Simulation summary

tetragonal intermetallic Y6Au4AlGa (I4/mmm); PBEsol; average DOS within approximately ±0.4 eV of the Fermi level: 0.648 states/eV per atom; shear modulus (VRH average): 35.18 GPa; isotropic Young's modulus in the Voigt–Reuss–Hill (VRH) scheme: 92.78 GPa; frequency of the highest optical mode at Γ in the computed cell: 257.7 cm^-1; ΔE_mix vs. P4/mmm Y3Au2Al and P4/mmm Y3Au2Ga: 2.940 meV/atom; Poisson's ratio (Hill): 0.319
cubic Ba2MgH6 (barium magnesium hydride) (Fm-3m); HSE06; E_form: -0.50 eV atom⁻¹
Y2O3 (yttrium oxide), (001) surface slab, roughly 13 Å in thickness, outermost Y sites occupied by Lu; HSE06; computed lowest direct bandgap: 4.164 eV
cubic intermetallic Ta3Sn (Pm-3n); HSE12s; average DOS within approximately ±0.4 eV of the Fermi level: 0.828 states/eV per atom
trigonal intermetallic Zr3RuRh2 (P-3m1), (10-10) surface, 8.0 Å thin film; rMS-RPBEl; work function Φ: 3.44 eV
rhombohedral SrGa2B2O7 (R32); TASK; computed widest DOS gap near the Fermi level E_F: 6.320 eV; computed energy gap between occupied and unoccupied states: 6.320 eV
trigonal ordered Zr0.5Ti0.5Mn2 (P-3m1), (10-10) surface, 4.1 Å thin film; PBEsol (remark: doubtful: the cells may be in different spin or electronic states, so their differences needn't come from the stated change); mean nearest-neighbour (NN) spacing: 2.395 Å; shortest interatomic distance: 2.127 Å
RhCuSe4 (P2/m), (100) surface, 19.2 Å film; PBEsol; surface energy: 0.42 J/m^2
rhombohedral intermetallic LaY2ScIn4 (R-3m), (11-20) surface, 13.1 Å thin film; r²SCAN; average DOS within approximately ±0.2 eV of the Fermi level: 0.761 states/eV per atom
LaLuO3 (P63/mmc), (11-20) surface, 3.8 Å film; r²SCAN; surface energy: 1.09 J/m^2
tetragonal intermetallic TiAgZn6 (P4/mmm), Au_{Zn} (next to 2 Ag, 2 Ti and 8 Zn), 1 of 24 replaced; r²SCAN+SOC; average DOS within approximately ±0.4 eV of the Fermi level: 0.348 states/eV per atom
trigonal Cs2PbF6 (cesium lead fluoride) (P-3m1); PET-MAD-S 1.6 (machine-learned potential); E_form: -2.68 eV atom⁻¹